DFT results

AlMo8 (C2/m)
functional: TM
density of electronic states g(E) within roughly 0.2 eV on either side of the Fermi level: 0.560 states/eV per atom

Mn3GeTe4 (I-42m), using the Cu3GeTe4 cell parameters
functional: r2SCAN
density of electronic states g(E) within roughly 0.2 eV on either side of the Fermi level: 0.533 states/eV per atom
degree of spin polarisation around EF: -78.28 %
maximum spin magnetic moment on a single atom: 4.136 Bohr magnetons

PtCo8 (I4/mmm)
functional: HLE17
density of electronic states g(E) within roughly 0.2 eV on either side of the Fermi level: 0.780 states/eV per atom
degree of spin polarisation around EF: -73.30 %
maximum spin magnetic moment on a single atom: 1.774 Bohr magnetons

TiW2Mn (P4/nmm), -1.2% biaxial strain in the (001) plane
functional: r2SCAN
density of electronic states g(E) within roughly 0.2 eV on either side of the Fermi level: 0.540 states/eV per atom
E_strain: 6.515 meV/atom
mean in-plane stress σ∥ (positive = tensile): -5.655 GPa

In3ScMg2 (Cmmm), using the Mg2YIn3 cell parameters
functional: PBEsol
density of electronic states g(E) within roughly 0.2 eV on either side of the Fermi level: 0.487 states/eV per atom

Co3Mo3Nb (P-6m2), -2.25% [11-20] uniaxial strain, lateral dimensions fixed
functional: HSEsol
density of electronic states g(E) within roughly 0.2 eV on either side of the Fermi level: 0.593 states/eV per atom

TaBa3O6 (C2/m)
functional: TM
density of electronic states g(E) within roughly 0.2 eV on either side of the Fermi level: 1.139 states/eV per atom

Pt2V2TiTa3 (I4mm)
functional: HSE06
density of electronic states g(E) within roughly 0.2 eV on either side of the Fermi level: 0.647 states/eV per atom

BiGa (P2/m)
functional: LDA (VWN)
density of electronic states g(E) within roughly 0.2 eV on either side of the Fermi level: 0.482 states/eV per atom
mean Fermi velocity ⟨vF⟩: 9.936 10⁵ m/s

NbS (P-6m2), -0.75% uniaxial strain parallel to [1-100]
functional: PBEsol
density of electronic states g(E) within roughly 0.2 eV on either side of the Fermi level: 0.593 states/eV per atom
mean Fermi velocity ⟨vF⟩: 5.902 10⁵ m/s
E_strain: 0.636 meV/atom
uniaxial stress (+ tensile, − compressive): -1.833 GPa

Cu3Ni2Co2 (Imm2), -1.5% uniaxial strain parallel to [001]
functional: PBEsol
density of electronic states g(E) within roughly 0.2 eV on either side of the Fermi level: 1.063 states/eV per atom
degree of spin polarisation around EF: -67.14 %
maximum spin magnetic moment on a single atom: 1.666 Bohr magnetons
E_strain: 1.893 meV/atom
uniaxial stress (+ tensile, − compressive): -3.914 GPa

GaIr2Fe4Si (P-4m2)
functional: optB86b-vdW
density of electronic states g(E) within roughly 0.2 eV on either side of the Fermi level: 0.494 states/eV per atom
degree of spin polarisation around EF: -24.53 %
maximum spin magnetic moment on a single atom: 2.805 Bohr magnetons

Sn2NbSe2S4 (C2/m), under biaxial strain of +0.75% in the (001) plane
functional: HSEsol
density of electronic states g(E) within roughly 0.2 eV on either side of the Fermi level: 0.173 states/eV per atom

ordered CoGa0.8Al0.2 (P4/mmm), +1.5% [110] uniaxial strain, lateral dimensions fixed
functional: r2SCAN
remark: doubtful: the average over energy may be far from the value at the Fermi level itself, and can even change the other way
density of electronic states g(E) within roughly 0.2 eV on either side of the Fermi level: 0.569 states/eV per atom

InGa2AgSc4 (R-3m), under 16 GPa
functional: r2SCAN
density of electronic states g(E) within roughly 0.2 eV on either side of the Fermi level: 0.735 states/eV per atom

GaSe (Fm-3m)
functional: LDA
density of electronic states g(E) within roughly 0.2 eV on either side of the Fermi level: 0.389 states/eV per atom
mean Fermi velocity ⟨vF⟩: 10.45 10⁵ m/s

Pt4Rh5 (I4/mmm)
functional: PBEsol
density of electronic states g(E) within roughly 0.2 eV on either side of the Fermi level: 1.706 states/eV per atom

Y5As4Te (Immm)
functional: BEEF-vdW
density of electronic states g(E) within roughly 0.2 eV on either side of the Fermi level: 0.198 states/eV per atom

Co2NiSn (P4/mmm), on the lattice of Co2NiGa
functional: PBEsol+SOC
density of electronic states g(E) within roughly 0.2 eV on either side of the Fermi level: 1.240 states/eV per atom
maximum spin magnetic moment on a single atom: 0.974 Bohr magnetons
magnitude of the largest atomic orbital magnetic moment: 0.059 Bohr magnetons

Bi2Cu2AuNi3 (Amm2)
functional: r2SCAN
density of electronic states g(E) within roughly 0.2 eV on either side of the Fermi level: 0.602 states/eV per atom

Nb2Hf2CN (P3m1), using the Ti2Nb2CN cell parameters
functional: r2SCAN
density of electronic states g(E) within roughly 0.2 eV on either side of the Fermi level: 0.512 states/eV per atom

TaSiC2 (R3m)
functional: r2SCAN+rVV10
density of electronic states g(E) within roughly 0.2 eV on either side of the Fermi level: 0.370 states/eV per atom
mean Fermi velocity ⟨vF⟩: 4.360 10⁵ m/s

ordered Mg1.5Zn0.5Au (Cmmm), -3% uniaxial strain parallel to [010]
functional: PBEsol+D3
remark: doubtful: the k-mesh, or the interpolation on it, may be too coarse
density of electronic states g(E) within roughly 0.2 eV on either side of the Fermi level: 0.266 states/eV per atom

Pt3Nb (I4/mmm), under biaxial strain of +1.2% in the (001) plane
functional: AM05
remark: doubtful: the average over energy may be far from the value at the Fermi level itself, and can even change the other way
density of electronic states g(E) within roughly 0.2 eV on either side of the Fermi level: 0.517 states/eV per atom

CuYSi (P4/nmm), under 3 GPa
functional: TPSS
density of electronic states g(E) within roughly 0.2 eV on either side of the Fermi level: 0.374 states/eV per atom

Ba2N (R-3m)
functional: r2SCAN+rVV10
density of electronic states g(E) within roughly 0.2 eV on either side of the Fermi level: 0.557 states/eV per atom
mean Fermi velocity ⟨vF⟩: 3.015 10⁵ m/s

Nb3Hf2Te4 (Cm), under +3.6% shear between [001] and [010]
functional: PBEsol
density of electronic states g(E) within roughly 0.2 eV on either side of the Fermi level: 0.448 states/eV per atom
E_strain: 5.456 meV/atom
τ: 2.179 GPa

K2ZrTaO6 (Fm-3m), +2.25% biaxial strain in the (001) plane
functional: PBEsol
density of electronic states g(E) within roughly 0.2 eV on either side of the Fermi level: 0.539 states/eV per atom
E_strain: 15.62 meV/atom
mean in-plane stress σ∥ (positive = tensile): 8.072 GPa

NbTi5 (Amm2), -1% uniaxial strain parallel to [001]
functional: BLYP
density of electronic states g(E) within roughly 0.2 eV on either side of the Fermi level: 1.362 states/eV per atom

LiMg3Ba4 (P4/mmm)
functional: rMS-RPBEl
density of electronic states g(E) within roughly 0.2 eV on either side of the Fermi level: 0.998 states/eV per atom

Zr6CuTe2 (P-62m)
functional: SG4
density of electronic states g(E) within roughly 0.2 eV on either side of the Fermi level: 0.559 states/eV per atom

IrTi4Zr (C2/m), under biaxial strain of +1.5% in the (001) plane
functional: r2SCAN
density of electronic states g(E) within roughly 0.2 eV on either side of the Fermi level: 0.967 states/eV per atom
E_strain: 5.066 meV/atom
mean in-plane stress σ∥ (positive = tensile): 3.542 GPa